Formula  Symmetry  Method  Remark  Alloy formation enthalpy from the Cc parent compounds InAl2P3 and GaAl2P3 [meV per atom]
InGaAl4P6  P1  r²SCAN+D3(BJ)  doubtful: it includes the strain energy of another functional's geometry  4.552